First-principles data

We ran PBEsol ΔSCF on r2SCAN+rVV10 geometries on a surface Ni atom (bonded to 6 Al and 4 Ni, and to O of the adsorbate; 0.2 Å below the adsorbate-free surface's top heavy atom) beside reacted O3 (split into 3 × O (on Al and Ni)) on bare NiAl(110) surface (surface coverage 1.08 nm⁻²) (remark: its lab check passed, but had no case like this; other products may be lower) and found that its E_B(Ni 2p3/2) (E_F = 0, calibrated to one experimental line) is 852.52 eV and its Ni 2p3/2 binding energy shift relative to the substrate peak is -0.35 eV.
We ran RPBE ΔSCF on r2SCAN+rVV10 geometries on a surface Ni atom (bonded to H and 4 Si, and to Si of the adsorbate; 0.1 Å above the adsorbate-free surface's top heavy atom) beside reacted SiH3 (split into SiH2 (on Ni and Si) and H (on Si)) on bare Pnma-NiSi(010) (shortest cell edge along b) (surface coverage 0.89 nm⁻²) (remark: its lab check passed, but had no case like this; the thin slab distorts; the surface is metastable, as it has a lower form; its calibration, in a metal, may not carry over; other products may be lower) and found that its E_B(Ni 2p3/2) (E_F = 0, calibrated to one experimental line) is 853.00 eV.